First-principles data

| formula | space group | system | functional | remark | result |
|---|---|---|---|---|---|
| periodic bulk crystal of NiCl₂ | R-3m | etch reaction NiCl2(s) + HBr(g) → NiClBr(g) + HCl(g) | ωB97M-V//r2SCAN+rVV10 | only r2SCAN+rVV10 has a lab check's verdict | total reaction energy per atom removed 2.48 eV |
| Hf(OMe)4 adsorbed on bare RuO2(110) | - | coverage 0.85 per nm², intact | r2SCAN+rVV10 | this method missed its lab check; the slab's magnetism is unchecked; the slab's magnetism is probably much exaggerated; counts from the monomer, though the vapour can be largely dimers | ΔE_ads (negative means binding) -4.15 eV |
| polar orthorhombic Hf₀.₅Zr₀.₅O₂ whose cation sites are 3.12% Y and 3.12% Gd, with 1.56% of the O sites vacant to compensate | - | stress-free, one quasi-random Hf15Zr15YGdO63 cell, uniform polarization reversal with oxygen crossing the cation planes, through Pbcm | r2SCAN+rVV10 | - | mean displacement of the anion sublattice relative to the cation sublattice 0.702 Å; mean effective charge of an anion over its switching displacement -2.02 e |
| α-cristobalite SiO2(101) with 4.9 single silanols per nm² | - | Si atom (in C4H11O2Si; bonded to 2 O and C, and to O of the surface) of the adsorbed product of the step O-Si(nPr)(OMe)2* + H2O → O-Si(nPr)(OH)(OMe)* + MeOH (earlier: Si(nPr)(OMe)3 binds at O-H and loses OMe as MeOH), coverage 0.61 per nm² | PBEsol ΔSCF on r2SCAN+rVV10 geometries | its lab check passed, but had no case like this; the product may have lower forms | binding energy Eb of the silicon 2p3/2 level with respect to the vacuum level of the surface without adsorbates (calibrated to one measured line) 107.63 eV; Si 2p3/2 binding energy shift relative to the substrate peak -0.78 eV |
| polar Pca2₁ ZrO₂ containing Ca on 3.12% of cation sites together with compensating O-site vacancies on 1.56% of O sites | - | stress-free, one quasi-random Zr31CaO63 cell, uniform polarization reversal with the polar and spacer layers swapping roles | DFT-LDA | the same calculation in r2SCAN+rVV10 missed its lab check; real films switch at far lower fields | ideal coercive field from the steepest point of the switching energy profile, forward 9.6 MV/cm; backward intrinsic coercive field (maximum-slope estimate from the switching path) 6.8 MV/cm |
| InGaZnO4 (R3m) with Ce on 25% of the Ga sites (3.1×10²¹ cm⁻³) | - | crystal with Ga and Zn in separate layers, periodic array of neutral dopants, at the undoped r2SCAN lattice, no spin-orbit coupling | LAK on r2SCAN geometries | not checked against measurements; dopant states pin the Fermi level, so the carrier count is an estimate | energy shift upon doping of the lowest majority-spin level of the split conduction band minimum -0.031 eV; share of spectral weight held by the lowest level resulting from the splitting of the majority-spin CBM 59 %; shift of the second-lowest majority-spin component of the split CBM relative to the undoped CBM 1.077 eV; spectral weight of the second-lowest level into which the conduction band edge splits (majority spin) 26 % |
| the reaction Co(CH2CHCH2)(CO)* → Co(CH2CHCH2)* + CO* on Co/Si-terminated CoSi(100) | - | - | rev-vdW-DF2 | - | Co–C distance in the transition state, breaking bond 2.37 Å; ν_imag of the transition state (magnitude, slab frozen) 121 1/cm; net Bader charge of the adsorbate at the transition state -0.46 e; ΔZPE‡ (forward) 0.03 eV |
| ZnO (P63mc) with B on 6.25% of the Zn sites (2.6×10²¹ cm⁻³) | - | periodic array of neutral dopants, at the undoped r2SCAN lattice, no spin-orbit coupling | DFT (r2SCAN) | not checked against measurements | doping-induced shift of the lowest sublevel of the split valence band edge -0.611 eV; spectral weight of the lowest sublevel of the split valence band edge 8 %; valence band edge shift due to doping (second split component from the bottom) -0.064 eV; spectral weight of the second-lowest sublevel of the split valence band edge 70 % |
| gaseous PbS⁺ | - | doublet, cation of: lead monosulfide | ωB97X-D3(BJ) | - | stockholder (Hirshfeld) charge on Pb 0.98 e; stockholder (Hirshfeld) charge on S 0.02 e; Hirshfeld atomic spin population of lead 0.08; Hirshfeld atomic spin population of sulfur 0.92 |
| InGaZnO₄ (amorphous) | - | O atom (bonded to 3 In and 2 Ga; 3.79 Å from the defect) at an O vacancy (charge 0; the missing O was bonded to 2 In, 1 Ga and 1 Zn; nearest metals In at 2.1 Å, Zn at 2.2 Å, In at 2.3 Å, Ga at 2.4 Å and Zn at 3.3 Å) | DFT (r2SCAN) | such values missed their lab check; a learned potential made the glass | ¹⁷O QCC (C_Q) -3.06 MHz; EFG asymmetry parameter η 0.74 |
| free-standing (110) slab of polar orthorhombic (Pca21) ZrO₂ with 8 cation layers | - | polar axis c, at +1.5% biaxial strain, bare | r2SCAN+rVV10 | not checked against measurements | surface formation energy (mean of both faces, relative to the equally strained crystal) 1.81 J/m^2; energy above the unstrained bulk P21/c phase 593.2 meV per cation; energy of the bulk counterpart under the same strain above the strain-free bulk P21/c phase 53.7 meV per cation; absolute difference in E_vac between the top and bottom surfaces 0.00 eV |
| amorphous In-Ga-Zn oxide (In:Ga:Zn = 1:1:2) | - | In atom (bonded to 6 O; 2.70 Å from the defect) at interstitial H (charge -1; as a hydroxyl; nearest metals Ga at 2.5 Å, In at 2.7 Å, Ga at 2.8 Å, In at 3.0 Å and Zn at 3.1 Å) | DFT (r2SCAN) | not checked against measurements; a learned potential made the glass; the structure isn't a minimum in HSE06; metals trap two of the electrons, and in HSE06 such forms are almost never as stable as charge +1; includes a lasting rearrangement of the glass; without the cell's charged background, about 0.2 eV higher per unit of positive charge; with the core hole its sign may differ | initial-state contribution to the In 1s binding energy shift from the average over In atoms in the defect-free film 0.09 eV; In 1s binding energy shift in the initial-state approximation, relative to the same atom without the defect 0.25 eV |